formula; space group; functional; density ρ [g/cm³]; decomposition energy ΔEd (compound minus competing phases) [meV per atom]; atomisation energy per atom [eV/atom]
BaGe2O7Zn2; Cmcm, No. 63; r2SCAN; 4.81; 11; 4.78